| crystal | space group | theory | imaginary part of the interband dielectric function at 3 eV | imaginary part of the interband dielectric function at 5 eV |
|---|---|---|---|---|
| La3Ni2Ag2Si4 | Immm | DFT (r2SCAN) | 10 | 7.8 |